Simulation summary

According to r2SCAN+rVV10//rev-vdW-DF2, the reaction ZnCl2* → ZnCl* + Cl* on Rh(111) precovered with 11.9 Zn per nm² (1.01 nm² cell) (remark: the same calculation in rev-vdW-DF2 missed its lab check on clean surfaces' barriers; the surface itself rearranges; the layer rearranges into a higher form than its reference, and a lower one may exist; the slab's lower magnetic state isn't used; the top lies below the separated reactants or products) has an Ea of the reverse step, with the products adsorbed apart as the reference of -0.09 eV.
According to HSE06//r2SCAN+rVV10, the reaction 1/2 H2(g) → H(surface) on 4H-SiC(0001), with one H on each top Si atom, after adsorbing 2.0 H per nm² (0.98 nm² cell) (remark: r2SCAN+rVV10 missed its lab check on metals; a rebuilt layer, which a real surface needn't reach; on the hexagonally stacked one of this polytype's two terraces) has a cumulative average reaction energy up to this coverage, starting from zero of 0.71 eV.
According to r2SCAN+rVV10, one NH3 molecule in hydrogen-free a-SiOC containing 9 at.% carbon (Si42C10O64 cell) (remark: not checked against measurements; the glass is a bond-switching model; for the intact gas, which may also react with the glass) has a solution energy E_sol at the lowest-energy site (gas-phase reference, negative = bound, median over 5 simulation cells) of -1.10 eV and a median of the minimum-energy-site solution energies of 5 cells (ZPVE included, free gas as reference, negative means bound) of -0.94 eV.
According to r2SCAN, gallium-site gold (AuGa) in monoclinic IGZO (No. 10) (with its cations ordered, in its lowest form at each charge) (remark: the supercell may bias an open shell's anisotropy; not checked against measurements) has a lowest principal elastic dipole moment at charge -1 and EF = Ev (positive sign: defect expands the lattice) of 6.7 eV, a middle principal elastic dipole moment at charge -1, Fermi level at VBM (sign convention: positive expands the crystal) of 12.4 eV and a P_max(q = -1, EF = E_VBM), largest eigenvalue of the elastic dipole tensor (positive = expansion) of 16.8 eV.
At the PBEsol ΔSCF on r2SCAN+rVV10 geometries level, a surface Ru atom (bonded to 6 Al and 4 Ru, and to Cl and Mo of the adsorbate; 0.3 Å above the adsorbate-free surface's top heavy atom) beside reacted MoO2Cl2 (split into Cl2MoO (on Al and Ru) and O (on Al and Ru)) on clean (110) surface of RuAl (coverage 1.00 per nm²) (remark: its lab check passed, but had no case like this; other products may be lower) shows a ΔBE(Ru 3d5/2) vs. the substrate peak of 0.47 eV.
According to RPBE on r2SCAN+rVV10 geometries, a wurtzite-structured AlN(0001) thin film with boron-terminated TiB2(0001) top and bottom electrodes shorted together (8 cation planes thick, AlB2-type TiB2 strained to fit the film, abrupt single-domain model) (remark: the same calculation in r2SCAN+rVV10 missed its lab check; includes any change in the interface's bonding) has an electron barrier with polarization pointing away from the electrode minus that with it pointing toward the electrode of -1.19 eV.
According to LAK on r2SCAN geometries, an O atom (bonded to 3 Ga; 3.00 Å from the defect) at an O vacancy holding one H (charge -1; as H on metal; the missing O was bonded to 3 Ga; nearest metals Ga at 1.3 Å, Ga at 1.8 Å, Ga at 2.5 Å, Ga at 3.0 Å and Ga at 3.1 Å) in amorphous Ga2O3 (remark: such values missed their lab check; a learned potential made the glass; metals trap two of the electrons, and in HSE06 such forms are almost never as stable as charge +1) has a C_Q(¹⁷O) of 4.09 MHz.
According to RPBE//r2SCAN+rVV10, the reaction Cd(hfac)* + F* → Cd vacancy + CdF(hfac)(g) at a top Cd atom (originally bonded to 7 F) on CdF2(111) (1.50 nm² cell) (remark: not checked against measurements) has an energy to desorb the etch product of 1.35 eV.
At the RPBE level, substitutional manganese (MnCu) in cubic copper (No. 225) shows a Mn defect site moment along the supercell's total magnetic moment of 3.74 μB.
According to r2SCAN ΔSCF, a complex of a fluorine interstitial defect and a hydrogen interstitial defect (F_{i}–H_{i}) in zinc-blende Si0.5Ge0.5 (No. 216) (an ordered alloy, charge 0, atom: F with 1 Si at 1.71 Å, part of the defect) (remark: such values missed their lab check, which had only other elements; one k-point can split like atoms by about 0.3 eV) has a F 1s binding energy minus that of interstitial fluorine in charge state -1 of 1.38 eV, an initial-state F 1s binding-energy shift with respect to the F interstitial with charge -1 of 1.09 eV and a F 1s XPS shift due to final-state effects (referenced to interstitial fluorine in the -1 charge state) of 0.29 eV.
At the r2SCAN level, oxygen-site sulfur (SO) in monoclinic hafnium oxide (in its lowest form at each charge) (remark: not checked against measurements) shows a relaxation volume at charge +2, Fermi level at the top of the valence band of 6.3 Å³, a relaxation volume at charge +2, Fermi level at the bottom of the conduction band of 8.0 Å³, a dΔE_f/dε for (001) in-plane biaxial strain (positive in tension), q = +2, εF = 0 at the VBM of -198 meV/% and a strain derivative of the defect formation energy under uniaxial tension along [100], charge state +2, Fermi level at the VBM of -5 meV/%.
According to optB88-vdW//rev-vdW-DF2, the elementary step Mo(OH)* + * → Mo* + OH* on Mo(321) (remark: the same calculation in rev-vdW-DF2 missed its lab check) has an activation energy from the adsorbed reactant of 0.48 eV.
According to r2SCAN+rVV10, the ligand transfer F* + BCl3 → Cl* + BFCl2, which hands Cl to a top Si atom (originally bonded to 3 N and 1 F) on β-Si3N4(0001) slab whose surface carries 6.0 F atoms and 6.0 NH species per nm² (1.50 nm² cell) has a Bader charge of the reacting Si at the TS of 3.13 e, a Bader charge of the reacting F at the TS of -0.89 e, a Bader charge of the reacting B at the TS of 2.19 e and a Bader charge of the reacting Cl at the TS of -0.68 e.
According to PBE0-D3(BJ)//ωB97X-D3(BJ), gaseous Mo(CO)(PF3)⁺ (sextet, cation of: carbonyl(trifluorophosphine)molybdenum) (remark: the doublet is spin-contaminated, so the true gap may differ much; a ground state's spin is unsure) has an electronic energy of the doublet state relative to the sextet state of 0.58 eV.
According to ωB97M-V/SMD//B3LYP-D4 with no outer waters, aqueous [Co(C6H4NO2)(H2O)4]⁺ (octahedral, quartet, ligand bound by 1 carboxyl O and 1 ring N; ligand, in any protonation state: picolinate) has a Co–O(carboxyl) Wiberg bond index of 0.19, a Co–N(ring) Wiberg bond index of 0.21 and a Wiberg bond order between Co and coordinated water of 0.15.
According to transition-state theory on ωB97M-V//r2SCAN+rVV10, the reaction pyrrole → NC4H4* + H* (by N-H scission, opening one of the surface's Si-O bonds) on amorphous SiO2 with 4.1 OH per nm² (1.45 nm² cell, gas at 10 Pa) (remark: r2SCAN+rVV10 missed its lab check on sticking probabilities; one patch of a glass that a learned potential made; the adsorbed and transition states count from slightly different forms of the surface; the product can fall back, so it assumes a further step that takes 1 s; the slab has a lower form; with estimated vibrations) has a log10(r_net / s⁻¹) per site at 150 °C, competing reactions neglected of -16.7, a log10(r_net / s⁻¹) per site at 250 °C, competing reactions neglected of -13.8, a log10(r_net / s⁻¹) per site at 350 °C, competing reactions neglected of -13.1 and a log10(r_net / s⁻¹) per site at 450 °C, competing reactions neglected of -13.2.
At the harmonic transition-state theory on r2SCAN+rVV10//rev-vdW-DF2 level, the reaction Mo((CH3)3CN)2(HN(CH3)2)N* → Mo((CH3)3CN)2N* + HN(CH3)2* on Mo/N-terminated β-Mo2N(001) (remark: the same calculation in rev-vdW-DF2 missed its lab check on barriers; the program warned about an electronic state) shows a log10 of the forward rate coefficient in s⁻¹ at 200 °C of 9.9, a log10 of the forward rate coefficient in s⁻¹ at 300 °C of 10.3, a log10 of the forward rate coefficient in s⁻¹ at 400 °C of 10.5 and a log10(k_rev/s⁻¹) at 300 °C, per site at unit coverages of 3.0.
At the r2SCAN+rVV10 level, zinc blende Al0.75Sc0.25N with Lu on 2.08% of the cation sites (stress-free, one quasi-random Al35Sc12LuN48 cell) shows an effective coordination number of nitrogen of 3.8 and an average first-shell bond length of N of 1.939 Å.
At the ωB97M-V//ωB97X-D3(BJ) level, gaseous MgHEt (name: ethylhydridomagnesium) (remark: not checked against measurements) shows a first vertical ionization energy of 8.64 eV and an IP_ad of 8.00 eV.
According to PBEsol ΔSCF on r2SCAN geometries, nitrogen-site fluorine (FN) in wurtzite gallium nitride (No. 186) (charge +2, atom: Ga with 3 N at 1.88 to 1.89 Å and 1 F at 2.20 Å, 2.2 Å from the defect) (remark: such values missed their lab check, which had only other elements) has a ΔBE(Ga 2p) vs. defect-free bulk of 1.52 eV.
At the LAK on r2SCAN geometries level, an O atom (bonded to 4 In; 3.38 Å from the defect) at interstitial H (charge +1; as a hydroxyl; nearest metals In at 2.4 Å, In at 2.7 Å, In at 2.8 Å, In at 2.9 Å and In at 3.3 Å) in amorphous indium zinc oxide with an atomic In:Zn ratio of 2:1 (remark: such values missed their lab check; a learned potential made the glass; the sign means little, as η is near 1) shows a C_Q(¹⁷O) of -2.76 MHz.
According to HSE06 on r2SCAN+rVV10 geometries, rock salt-type GaN:Lu (4.17% of cations) (stress-free, one quasi-random Ga46Lu2N48 cell) (remark: this method missed its lab check) has a computed bandgap (counting any defect levels) of 1.8 eV.
At the LDA level, tetragonal (P42/nmc) HfO2 with Mn on 6.25% of the cation sites and compensating vacancies on 3.12% of the O sites (stress-free, one quasi-random Hf30Mn2O62 cell) (remark: not checked against measurements; the tetragonal cell is distorted, and is tetragonal only on average) shows an average ion-clamped dielectric constant ε∞ of 5.19.
At the ωB97M-V//ωB97X-D3(BJ) level, gaseous GeHMeCl2 (name: dichloro(methyl)germane) shows a Ge 4p character of the added electron's orbital in the geometry-optimised anion of 38 %, a Cl 3p character of the added electron's orbital in the geometry-optimised anion of 31 %, a Ge 4s character of the added electron's orbital in the geometry-optimised anion of 20 %, a H 1s character of the added electron's orbital in the geometry-optimised anion of 4 % and a r.m.s. radius of the attached electron's orbital in the geometry-optimised anion of 2.1 Å.